Task: estimate the r2SCAN result for Nb3Ti5 in #25.
Answer: B0 121 GPa

Q: What does evGW0 from r²SCAN give for chalcopyrite magnesium germanium diarsenide?
A: The lowest direct quasiparticle bandgap at the evGW₀ level is 1.79 eV.

Task: estimate the r2SCAN result for CeB2C in #166.
Answer: total magnetic moment per atom 0.00 μB/atom

Q: What does r2SCAN give for Zr3Sr4O10 in #42 (remark: without LO-TO splitting)?
A: The highest optical phonon frequency at Γ is 756 cm-1.

Q: What does isotropic Eliashberg theory in r²SCAN give for Ga2Nb3 in #127?
A: The isotropic Migdal–Eliashberg critical temperature is 0.0 K.

Q: What does r²SCAN with the coupling to phonons give for Nb7BaO9 in #123?
A: The Sommerfeld constant from r2SCAN with any spin-orbit coupling correction included is 10.58 mJ/(mol K²).

Q: What does r2SCAN give for BaTe4O9 in C2/c?
A: The B0 is 34 GPa.

Task: estimate the HSE06+D3 result for platinic oxide in #186.
Answer: average volume per atom 11.4 Å^3/atom